crystal; symmetry; case; functional; calculated smallest direct gap [eV]
Al₂S₂Se; C2/m; nanosheet, 2 layers; r2SCAN+D3(BJ); 2.756